Computed values

According to DFT-PBEsol, Zr₃TiW₂Si₄ (Amm2) has a bulk modulus of 185 GPa.
According to DFT-PBEsol, LaAg2Al2 (I4/mmm) has a bulk modulus of 84 GPa.
At the DFT-PBEsol level, NaAlPb₂O₆ (R3) shows a bulk modulus of 114 GPa.
At the DFT-PBEsol level, Mg₂HgZnSe₄ (I4̄2m) shows a bulk modulus of 53 GPa.
At the DFT-PBEsol level, Fe₅Si (Cmmm) shows a bulk modulus of 232 GPa.
At the PET-OMAD-S (machine-learned potential) level, MgTi₂C (P6₃/mmc) shows a bulk modulus of 90 GPa.
At the PET-OMAD-S (machine-learned potential) level, V₅W₃Sn (Imm2) shows a bulk modulus of 197 GPa.
According to DFT-PBEsol, VIrAl₂ (Fm3̄m) has a bulk modulus of 187 GPa.